DFT results

Al3InSb4 (Pmm2, orthorhombic) / r2SCAN+D3(BJ)-ATM / lowest q = 0 optical phonon frequency ν_opt (minus sign if imaginary): 47.86 cm^-1 / relative permittivity ε_r (electronic contribution, averaged over directions): 10.99 / directionally averaged long-wavelength refractive index: 3.315
Ga3InCd2O8 (R-3m, rhombohedral) / DFT (PBEsol) / K_0: 161 GPa